DFT (r2SCAN) run on a-InGaZnO4 cooled at a rate of 3 × 10¹² K/s, Ga atom (neighbours O at 1.83, 1.84, 1.86 and 1.88 Å; nearest metal Zn at 2.99 Å; 3.95 Å from the defect) at an O vacancy (charge +1; the missing O was bonded to 2 Ga and 1 Zn; nearest metals Ga at 1.6 Å, Zn at 1.7 Å, Ga at 2.1 Å, Zn at 3.6 Å and Zn at 3.6 Å) (remark: a learned potential made the glass; this form is never the stable one in HSE06) finished: s-projected atomic spin population (PAW sphere) = 0.002 electrons, p contribution to the atom's net spin in its projector augmented-wave (PAW) sphere = 0.003 electrons, d spin density integrated over the atom's PAW sphere = 0.001 electrons